DFT results

## orthorhombic Cu2CaO3 (Pmmn), (001) biaxial strain, ε = +0.5%
HSE06 results
DOS within ~0.4 eV of E_F: 0.201 states/eV per atom
E(ε) − E(0): 0.405 meV/atom
mean in-plane normal stress in the tension-positive convention: 0.993 GPa

## monoclinic CdAuKSe2 (P2/c)
r²SCAN+rVV10 results
remark: doubtful: it includes the strain energy of another functional's geometry
ΔE_f: -0.77 eV per atom